Formula  Case  Theory  Remark  Result
6-layer MoS₂ with AbA BcB AbA BcB CaC BcB stacking  sites labeled bottom to top, uppercase for anions and lowercase for cations  optB86b-vdW  not checked against measurements  ⟨φ⟩_2 − ⟨φ⟩_1 (layer averages of the electrostatic potential at the atoms, numbered from the lowest layer) -48.6 mV; ⟨φ⟩_3 − ⟨φ⟩_2 (layer averages of the electrostatic potential at the atoms, numbered from the lowest layer) 56.7 mV; ⟨φ⟩_4 − ⟨φ⟩_3 (layer averages of the electrostatic potential at the atoms, numbered from the lowest layer) -58.3 mV; ⟨φ⟩_5 − ⟨φ⟩_4 (layer averages of the electrostatic potential at the atoms, numbered from the lowest layer) -57.9 mV; ⟨φ⟩_6 − ⟨φ⟩_5 (layer averages of the electrostatic potential at the atoms, numbered from the lowest layer) 48.6 mV
AbbA BccB AbbA BaaB-stacked 4-layer GaS  sites labeled bottom to top, uppercase for anions and lowercase for cations  HSE06 on r2SCAN+rVV10 geometries  not checked against measurements  ⟨φ⟩_2 − ⟨φ⟩_1 (layer averages of the electrostatic potential at the atoms, numbered from the lowest layer) 0.2 mV; ⟨φ⟩_3 − ⟨φ⟩_2 (layer averages of the electrostatic potential at the atoms, numbered from the lowest layer) 7.6 mV; ⟨φ⟩_4 − ⟨φ⟩_3 (layer averages of the electrostatic potential at the atoms, numbered from the lowest layer) -7.3 mV